DFT results

## Sc15TaPt4Pd8Zn4 in R3m
PBEsol results
density of states within about 0.4 eV of the Fermi energy: 0.771 states/eV per atom